Fe3Ag (Pm-3m, #221) was studied in PBE (remark: doubtful), where its alloy formation energy referenced to the Fm-3m phases of silver and iron equals 198.2 meV/atom.